Task: estimate the ωB97M-V/SMD//B3LYP-D4 result for aqueous Si-Ge scission with F⁻ as the etching species (Si(GeH₃)(OH)₂-GeH₃ cluster for SiGe) (2 extra explicit H2O, [etchant] = 1 M, associative pathway) (remark: this method missed its lab check).
Answer: ΔEel(separated reactants → reactant complex) -61.7 kJ mol⁻¹, ΔE‡_el (separated reactants → TS1, Si-F bond formation) -42.9 kJ mol⁻¹, electronic energy change from the separated reactants to the first intermediate (adduct) -60.4 kJ mol⁻¹, electronic energy of TS2 (Si-Ge bond cleavage) relative to the separated reactants -50.3 kJ mol⁻¹, INT2 electronic energy relative to infinitely separated reactants (bond broken, new substituent on the central atom) -68.9 kJ mol⁻¹ and TS3 electronic energy (H transfer, vs. free reactants) -45.9 kJ mol⁻¹

Task: estimate the ωB97M-V/SMD//B3LYP-D4 result for the aqueous oxidation of the Si-P bond of Si(OH)3-PH2 (a cluster model of phosphorus-doped silicon) by H2O2 (with 3 extra water molecules treated explicitly, 1 mol L⁻¹ etchant, oxidation via a multistep mechanism) (remark: this method missed its lab check).
Answer: ΔEel(separated reactants → reactant complex) -43.8 kJ mol⁻¹, electronic energy of the first transition structure (Si–O formation accompanied by H transfer) measured from the reactants at infinite separation 15.4 kJ mol⁻¹, E_elec rel. to isolated reactants (INT, adduct) 16.2 kJ mol⁻¹, electronic energy of the second transition state relative to the separated reactants (P-O forms, Si-P breaks, O-O breaks and 2 H transfers) 48.8 kJ/mol and E_elec(PC) rel. to isolated reactants -471.9 kJ mol⁻¹

Q: What does ωB97M-V/SMD//B3LYP-D4 give for Zr-O bond breaking by HF₂⁻(aq) in ZrO₂ modeled as a Zr(OH)₃-OZr(OH)₃ cluster (2 extra explicit H2O, [etchant] = 1 M, incoming ligand coordinates to the metal first) (remark: this method missed its lab check; includes the metal's uptake of water; the metal may hold too few waters; forms with a further bridge, which can be much lower, were left out)?
A: The ΔEel(separated reactants → reactant complex) is -112.2 kJ mol⁻¹, the ΔE‡_el (separated reactants → TS1, Zr-F bond formation) is -104.2 kJ mol⁻¹, the relative electronic energy of IM1 with the bond uncleaved and a new non-water group on the metal center (separated reactants as zero) is -174.4 kJ mol⁻¹, the relative electronic energy of TS2 (Zr–F bond forming, separated reactants = 0) is -152.0 kJ mol⁻¹, the electronic energy ΔE of intermediate 2 measured from the isolated reactants, with the bond retained and a new non-aqua ligand on the metal is -215.9 kJ mol⁻¹ and the TS3 electronic energy (H transfer, vs. free reactants) is -158.9 kJ mol⁻¹.

Q: What does ωB97M-V/SMD//B3LYP-D4 give for the aqueous cleavage of the Si-P bond of SiH2(OH)-PH2 (a cluster model of phosphorus-doped silicon) by HF2⁻ with NH4⁺ (3 additional explicit water molecules, 1 M preassociated etchant, associative pathway) (remark: this method missed its lab check)?
A: The ΔEel(separated reactants → reactant complex) is -29.1 kJ mol⁻¹, the relative electronic energy of TS1 (Si–F formation and 2 H transfers, separated reactants taken as zero) is 4.4 kJ mol⁻¹, the E_elec rel. to isolated reactants (INT, adduct) is -23.0 kJ mol⁻¹, the ΔEel(TS2, Si–P cleavage + 2 H transfers) vs. separated reactants is 0.5 kJ mol⁻¹ and the E_elec(PC) rel. to isolated reactants is -134.0 kJ mol⁻¹.